DFT results

SnS₂ (tin disulfide), point defect Sn_S⁰ in a sheet, 36-atom simulation cell, Sn-rich chemical potentials by GGA-PBEsol => formation energy E_f 2.00 eV
ordered Mg₀.₅Hg₀.₂₅Zn₀.₂₅Te(11-20) slab [R3m], slab thickness = 9.1 Å by GGA-PBE => mean NN distance 2.730 angstrom, slab thickness between the outermost nuclei 7.717 angstrom, shortest interatomic distance 2.616 angstrom
Ti2CN [R-3m] by LDA => lattice parameter a 2.983 angstrom, c lattice constant 29.23 angstrom, ρ 5.384 g/cm³, mean NN distance 2.099 angstrom, shortest interatomic distance 2.092 angstrom
CoCu [C2/m], (100) surface, 8.1 Å film by GGA-PBEsol => mean NN distance 2.394 angstrom, slab thickness between the outermost nuclei 6.219 angstrom, shortest interatomic distance 2.344 angstrom
Ru3Ir [Imm2], (100) surface, 8.1 Å film by GGA-PBEsol => electronic DOS in a window of about ±0.2 eV centered on the Fermi energy 1.496 states/eV per atom
GdYSb₂ [R-3m], point defect Gd_Y⁰, 28-atom supercell, elemental reference states by PET-OMat-S (machine-learned potential) => formation energy E_f -0.01 eV
ordered W₀.₅Mo₀.₅Si₂(100) slab [Cmmm], slab thickness = 4.6 Å by GGA-PBEsol => work function φ 4.37 eV
CuAu-ordered Ga₀.₅Al₀.₅N [P-4m2], point defect P_N, 1/16 substitution by GGA-PBE => lattice parameter a 3.213 angstrom, c lattice constant 4.525 angstrom, average distance from the dopant site to its 4 nearest neighbors 2.226 angstrom, change in cell volume per atom 4.286 %
TiZrNTe₂ [R3m], two-dimensional crystal, thickness of 3 layers by PBE+D3(BJ) => cleavage energy Ecl 0.64 J/m2
CaCd3 [Pm-3m], (111) surface, 7.9 Å film by PET-OMat-S (machine-learned potential) => E_surf 0.41 J/m2
ordered PbS₀.₆Te₀.₄ [R-3m] by MACE-MPA-0 (machine-learned potential) (remark: without LO-TO splitting) => highest Γ-point phonon frequency 237 1/cm
Rb2Ca2Cl5Br [Cmmm] by GGA-PBEsol => volume per atom 31.1 A^3/atom
InScZnO₄ [R3m], point defect V_Zn⁰, 49-atom supercell by GGA-PBEsol => avg. 1NN radial relaxation around the defect (+ outward, − inward) 0.335 angstrom, maximum host-atom displacement 0.432 angstrom
antiperovskite Mn₃GaC [Pm-3m] by AM05 (remark: doubtful: the k-mesh, or the interpolation on it, may be too coarse) => electronic DOS in a window of about ±0.4 eV centered on the Fermi energy 0.951 states/eV per atom, DOS spin polarization near EF -28.54 %
Sb₂Ge₃O₉ [P6₃/m], two-dimensional crystal, thickness of 2 layers by LDA => cleavage energy Ecl 0.80 J/m2
ordered Si₀.₈₇₅Ge₀.₁₂₅ [P-43m] by GGA-PBE => volume per atom 20.8 A^3/atom
YScTa₂O₈ [P1] by GGA-PBEsol => volume per atom 11.3 A^3/atom
InGaAlN₃(010) slab [Cm], slab thickness = 6.5 Å by GGA-PBEsol => electron affinity (EA) 4.30 eV
cubic zinc sulfide, point defect V_Zn⁰, 32-atom supercell by PBEsol+D3(BJ) (remark: doubtful: the moment doesn't fit the electron count, so bands are partly filled on this k-mesh) => total magnetic moment per cell 0.888 μB, maximum local spin moment 0.138 μB
FeNi2 [I4/mmm] by LDA => electronic DOS in a window of about ±0.2 eV centered on the Fermi energy 0.894 states/eV per atom, ⟨vF⟩ 3.407 10⁵ m/s, DOS spin polarization near EF -59.54 %, maximum local spin moment 2.597 μB
In3Al2PAs4 [Cm], (010) surface, 6.3 Å film by PET-OMat-S (machine-learned potential) => E_surf 0.59 J/m2
Ni₂InSn [Fm-3m] by vdW-DF-C09 => volume per atom 15.4 A^3/atom
Pd2Pt2Te3SeS4, sheet by GGA-PBEsol (remark: doubtful) => electron affinity (EA) 3.89 eV
W2MoS4Se2 [Cm], neutral Se-on-S antisite (site 1 of 4), 27-atom cell by HSE06@PBE => computed largest Eg near the Fermi energy 1.228 eV, computed ε(lowest unoccupied) − ε(highest occupied) 1.228 eV